Computed values

Q: What does r2SCAN+U give for VO₂ (vanadium dioxide) (space group Pnma)?
A: The rms displacement along one axis at 0 K (V) is 0.038 Å and the rms displacement along one axis at 0 K (O) is 0.061 Å.